Calculated properties

DFT-r2SCAN gives Y4B3C4 [P-1] an elastic constant (C45) of -15.1 GPa, an elastic constant (C46) of -3.5 GPa and an elastic constant (C56) of 3.3 GPa. DFT-HSE06 gives monoclinic YMnCl$_{6}$ [No. 5] a theoretical band gap of 1.43 eV. r2SCAN shifted to the HSE06 gap + spin-orbit coupling predicts that monoclinic BaPb$_{2}$GeCl$_{8}$ [No. 10] has an onset of direct absorption at 1 per μm of 3.96 eV, a theoretical onset above band gap of 0.18 eV, an onset of direct absorption at 10 per μm of 4.37 eV, a direct absorption at 589 nm of 0.00 per μm and an efficiency of an ideal solar cell 0.5 μm thick by direct absorption of 0.1 %. DFT-r2SCAN gives monoclinic Ba$_{3}$Pd$_{4}$Ge$_{2}$ [No. 12] a colour CIELAB (L*) of 74, a colour CIELAB (a*) of -3, a colour CIELAB (b*) of 8 and a colour CIELAB (C*) of 9. DFT-r2SCAN gives cubic Cu$_{6}$MgO$_{8}$ [No. 225] a magnetisation of 0.13 T and a spin polarisation at Fermi level of 64 %. DFT-r2SCAN gives cubic MgTaCoRu [No. 216] a bulk over shear modulus of 1.74, a longitudinal sound speed of 5.45 km/s, a transverse sound speed of 3.11 km/s, a mean sound speed of 3.45 km/s, a Debye temperature of 423 K and a minimum lattice thermal conductivity of 1.1 W/(m K). DFT-r2SCAN predicts that orthorhombic Nb$_{6}$PtC$_{4}$ [No. 63] has a reflectance (450 nm) of 48 %, a reflectance (550 nm) of 52 %, a reflectance (633 nm) of 53 % and a reflectance (650 nm) of 54 %. DFT-r2SCAN gives cubic UCo [No. 199] a unscreened plasma energy of free electrons of 1.46 eV, a lowest plasmon of 15.93 eV, a sunlight absorbed by an opaque piece of 36 %, a daylight through a 10 nm film of 9 % and a mean interband ε2 from 800 to 2500 nm of 62. DFT-r2SCAN gives monoclinic Mg$_{2}$Au$_{4}$Zn [No. 12] a theoretical band gap with spin-orbit coupling of 0.00 eV. DFT-r2SCAN predicts that Nb4GeB2P [P-6m2] has a shear modulus of 115 GPa, a Young's modulus of 288 GPa, a Poisson ratio of 0.26, a density of 7.09 g/cm³, a hydrostatic bulk modulus of 197 GPa and a universal anisotropy index of 0.73. DFT-HSE06 gives tetragonal Rb$_{2}$KCrF$_{6}$ [No. 87] a theoretical least direct gap of 5.84 eV. DFT-HSE06 predicts that C20H18S2 [Cmc21] has a theoretical band gap of 4.18 eV.